With optB88-vdW, we obtain for tetragonal AuBiO4 (I-4) (remark: doubtful: it includes the strain energy of another functional's geometry) an energy of formation of -0.26 eV/atom.
Calculations on monoclinic InGa2BSb3P (Cm) (in the unit cell of InGa2BAs3P) with DFT (r2SCAN) yield a calculated band gap of 0.00 eV.